Computed values

HSE06-D3//r²SCAN+rVV10 run on HNMe2 adsorbed on Ge(100)-(2×1), with one Cl on each dimer atom, coverage 0.78 per nm², intact (remark: not checked against measurements) finished: adsorption energy (negative if bound) = -0.51 eV
PBE0-D3(BJ) run on gaseous [Sn(NEt2)2]2 finished: shortest Sn-N distance (centre to ligand) = 2.063 Å, longest Sn-N distance (centre to ligand) = 2.298 Å, intrinsic atomic orbital charge on the central Sn = 0.67 e, Bader charge on the central Sn = 1.15 e, distance between the two central atoms = 3.406 Å
PBEsol (partly with r²SCAN force constants) + T-matrix and Boltzmann transport run on cubic diamond (carbon), interstitial nitrogen atom (N(i)), neutral, 1 unpaired electron, 1e20 defects/cm³ (remark: the same calculation in r2SCAN missed its lab check; leaves out scattering by the defect's spin or reorientation; from a small supercell, whose images affect the defect strongly) finished: lattice thermal conductivity at 300 K (free paths limited by boundaries to 20 nm) = 65.1 W/(m K), lattice thermal conductivity at 300 K (free paths limited by boundaries to 100 nm) = 181 W/(m K), lattice thermal conductivity at 300 K (free paths limited by boundaries to 1000 nm) = 393 W/(m K)
ωB97X-D3(BJ) run on gaseous HfCl4(OMe2)⁺, doublet, cation of: tetrachloro(dimethyl ether)hafnium finished: Hirshfeld charge on the Hf atom = 0.67 e, least positive Hirshfeld charge on one Cl atom = -0.10 e, most positive Hirshfeld charge on one Cl atom = 0.07 e, Hirshfeld charge on the dimethyl ether ligand = 0.43 e, Hirshfeld spin population on the Hf atom = 0.01, lowest Hirshfeld spin population on one Cl atom = 0.00
HSE06 on r²SCAN geometries run on a-In-Zn-O (cation ratio In:Zn = 2:1), H atom (neighbours In at 1.86 Å (which has 4 O), In at 1.92 Å (5 O); nearest O at 2.62 and 2.68 Å; H at 2.18 Å) at an O vacancy holding two H (charge +1; as two H on metals; the missing O was bonded to 2 In and 2 Zn; nearest metals Zn at 2.1 Å, In at 2.3 Å, In at 2.5 Å, In at 3.0 Å and Zn at 3.3 Å) (remark: a learned potential made the glass; the structure isn't a minimum in HSE06; this form is never the stable one in HSE06) finished: net s spin on the atom (in its PAW sphere) = 0.077 electrons
HSE06 on r²SCAN geometries run on amorphous In-Ga-Zn oxide (In:Ga:Zn = 4:1:1), O atom (bonded to 4 In; 2.74 Å from the defect) at an O vacancy holding one H (charge -1; as H on metal; the missing O was bonded to 4 In; nearest metals In at 1.8 Å, In at 2.0 Å, In at 2.6 Å, In at 2.8 Å and In at 3.4 Å) (remark: such values missed their lab check; a learned potential made the glass; it may ionize in a larger cell; metals trap two of the electrons, and in HSE06 such forms are almost never as stable as charge +1) finished: quadrupole coupling C_Q of ¹⁷O = -3.65 MHz
r²SCAN+rVV10 with PBEsol's Born charges and ε∞ run on perovskite SrTiO3/CaZrO3 (111) superlattice, 2 and 2 cation planes in turn, stress-free, space group R3, pseudocubic axes a ≤ b ≤ c, single domain at 0 K and fixed strain (remark: this method missed its lab check; the cell is polar, so this may be a frozen ferroelectric's response; omits the quantum motion that keeps real SrTiO3 non-polar) finished: permittivity between fields of ±1 MV/cm (normal to the layers) = 37.4, polarization induced by 1 MV/cm (normal to the layers, in the stiffer sense) = 3.08 μC/cm², energy density stored at 1 MV/cm (normal to the layers, in the stiffer sense) = 1.51 J/cm³, polarization induced by 1 MV/cm (normal to the layers, in the softer sense) = 3.36 μC/cm², energy density stored at 1 MV/cm (normal to the layers, in the softer sense) = 1.70 J/cm³
PBEsol on rescaled r²SCAN geometries run on Al (aluminum) in Fm-3m, defect pair of silicon and off-center fluorine, each replacing one aluminum atom,, 108-site supercell, 3.23 Å apart, on lattice sites 2.82 Å apart, sharing 1 host neighbour, F beside 3 Al (remark: the same calculation in r2SCAN missed its lab check on indium's pairs in Cu and Ag; takes r2SCAN's k-mesh correction, which is too large for this functional; may include binding to the vacancy beside F) finished: binding energy (positive if they attract) = 0.070 eV
HSE06-D3(BJ)//r²SCAN+rVV10 run on Si(100)-(2×1), with one H on each dimer atom, etch step (*Si)2(*SiH)SiH + H2O2(g) → (*Si)2(*SiH)Si(OH) + H2O(g) (H2O2 replacing H), 1.18 nm² cell (remark: not checked against measurements) finished: reaction energy (from the separated reactants to the separated products) = -4.21 eV
transition-state theory on ωB97M-V//r²SCAN+rVV10 run on amorphous Al2O3 surface with an OH density of 7.2 nm⁻², reaction O-H* + AlMe3 → O-AlMe2* + CH4 (AlMe3 = trimethylaluminium) at a full inhibitor layer of aniline (bound by aniline + OH* → C6H6N* + H2O; 4.5 per nm²), 1.11 nm² cell, gas at 10 Pa (remark: not checked against measurements; one patch of a glass that a learned potential made; the slab has a lower form; with estimated vibrations) finished: Arrhenius activation energy of the reaction from the adsorbed state (250 °C) = 0.91 eV, log10 of the rate constant of the reaction from the adsorbed state in s⁻¹ (250 °C) = 4.3, log10 of the reverse rate constant in s⁻¹ (250 °C) = -3.6, log10 of the reaction probability per collision (250 °C) = -12.1
GGA-PBEsol run on β-Si3N4(0001) with 6.0 NH2/nm² and 6.0 NH/nm², band of the antisymmetric Si-N stretch of NH bonded to two Si (one mode per cell) at the reacting site after the step N-H* + SiH2I2 → N-SiH2I* + HI, 1.5 nm² cell (remark: not checked against measurements; the product may have lower forms; rough, from few k-points) finished: infrared intensity (per cell, summed over both in-plane directions) = 26 km/mol
rev-vdW-DF2//r²SCAN+rVV10 run on MeOH adsorbed on bare monoclinic WO3(001), coverage 0.92 per nm², intact finished: adsorption energy (negative if bound) = -1.19 eV
rev-vdW-DF2 run on (0001) plane of low quartz (α-SiO2) with a silanol number of 9.7 OH/nm² (all geminal), ordered monolayer of the silanetriol C2H8O3Si (O-H* + R-Si(OH)3 → O-Si(OH)2R* + H2O, R = ethyl), 3.25 molecules per nm², 2 per cell (remark: this kind of calculation missed its lab check; such changes were mostly too negative; the silanes aren't cross-linked) finished: change in work function on coating (the step in the vacuum level, with no band bending) = -0.92 eV
B2GP-PLYP-D3(BJ)//ωB97X-D3(BJ) run on gas-phase ion-pair formation e⁻ + Hf(MeCp)Me(OMe) → HfMe(OMe)⁺ + MeCp⁻ + e⁻ (remark: not checked against measurements) finished: thermochemical threshold energy at 0 K = 9.00 eV
ωB97M-V/SMD//B3LYP-D4 run on fourth intermediate in the aqueous oxidation of the Ge-Sn bond of GeF3-SnH3 (a cluster model of GeSn) by H2O2, 3 further explicit waters, etchant at 1 mol/L, multistep oxidation; at this point: with the bond broken and nothing in its place finished: intrinsic atomic orbital charge on the central Ge = 1.00 e, intrinsic atomic orbital charge on the leaving Sn = 1.09 e
HSE run on 4H-silicon carbide, oxygen–boron defect pair (O(i)–B(C)), 4H polytype, charge +2, spin 1/2, on the quasi-cubic site of C, about Cs symmetry, nucleus: C with 4 Si at 1.85 to 1.90 Å, 2.87 Å from the atom with the most spin, mean of 2 alike finished: principal ¹³C hyperfine value (smallest in size) = 0.12 MHz, principal ¹³C hyperfine value (middle in size) = 0.43 MHz, principal ¹³C hyperfine value (largest in size) = 15.3 MHz, core-polarization part of the isotropic ¹³C hyperfine coupling = -5.27 MHz
PBE0-D3(BJ) run on gaseous TiBr2 finished: Ti-Br distance (centre to ligand) = 2.381 Å, intrinsic atomic orbital charge on the central Ti = 0.99 e, Bader charge on the central Ti = 1.36 e
B2GP-PLYP-D3(BJ)//ωB97X-D3(BJ) run on gaseous CHF2Cl, name: chlorodifluoromethane (remark: not checked against measurements) finished: adiabatic electron affinity (the anion is in loosely held pieces) = 0.54 eV
r²SCAN+rVV10 run on (Al,Ge):HfO2, tetragonal P42/nmc, 12.5% Al plus 6.25% Ge cation-site substitution with compensating vacancies on 3.12% of O sites, stress-free, one quasi-random Hf26Al4Ge2O62 cell (remark: the tetragonal cell is distorted, and is tetragonal only on average) finished: effective coordination number of Al = 4.4, mean bond length of Al = 1.827 Å, effective coordination number of Hf = 6.5, mean bond length of Hf = 2.125 Å, effective coordination number of Ge = 4.5, mean bond length of Ge = 1.821 Å
B2GP-PLYP-D3(BJ)//ωB97X-D3(BJ) run on dissociative electron ionisation of an isolated Mo(C6H6)(CO)3 molecule into Mo(C6H6)(CO)2⁺, neutral CO and 2 outgoing electrons (remark: not checked against measurements) finished: thermochemical threshold energy at 0 K = 9.40 eV
HSE06 + one-dimensional multiphonon theory run on InGaZnO4 (IGZO) in P2/m, vacancy–silicon defect pair (V(O)–Si(Ga)), with its cations ordered, on the O site with 2 Ga + 2 Zn neighbours at a mean 1.99 Å, net spin 1 μB at charge +2 and 0 μB at charge +1, in a metastable form at charge +2 (remark: one charge is never the lowest (negative U); the pair isn't bound at some charges; from an extrapolated curve; near or past the s-wave limit, so it only shows fast capture; such values missed their lab check badly, and real capture can be far faster) finished: direct multiphonon capture cross-section at 300 K (electron capture at charge +2) = 5e-12 cm², direct multiphonon capture cross-section at 150 K (electron capture at charge +2) = 9.6e-12 cm², direct multiphonon capture cross-section at 450 K (electron capture at charge +2) = 3.2e-12 cm², direct multiphonon capture coefficient at 300 K (electron capture at charge +2) = 0.00012 cm³/s, activation energy of the capture cross-section near 300 K (electron capture at charge +2) = -0.03 eV
GGA-PBEsol run on rutile-type TiO2 with 2 Zr substituted for Ti per 8 formula units, one quasi-random cell, stress-free, space group P1, the ideal rutile cell's axes a ≤ b (remark: not checked against measurements; undoped rutile TiO2 comes out much too soft; includes local shifts around the defects) finished: mean polar displacement of Ti along a = 0.032 Å, mean polar displacement of Ti along b = 0.081 Å, mean polar displacement of Ti along c = 0.011 Å
LDA run on polar orthorhombic Hf0.5Zr0.5O2 with Sn substituting for 18.8% of the cations, stress-free, one quasi-random Hf13Zr13Sn6O64 cell, uniform polarization reversal through the tetragonal structure (remark: not checked against measurements) finished: switching barrier = 47.7 meV per formula unit, energy of the reversed state relative to the start, with the dopants left in place = 1.6 meV per formula unit, spontaneous polarization (half the charge switched along c) = 51.6 μC/cm²
CCSD(T)//ωB97X-D3(BJ) run on gaseous Si(vinyl), name: vinylsilicon (remark: not checked against measurements) finished: vertical ionization energy = 7.00 eV, adiabatic ionization energy = 6.80 eV, vertical electron affinity = 1.05 eV, adiabatic electron affinity = 1.11 eV, anion vertical detachment energy = 1.12 eV